| Formula | Space group | Case | Method | Atomic volume [Å^3/atom] |
|---|---|---|---|---|
| SnSi2O6 | C222 | (100) biaxial strain, ε = +1.5% | MACE-MPA-0 (machine-learned potential) | 16.8 |
| ordered Sc0.75In0.25N | C2/m | - | PBE | 11.9 |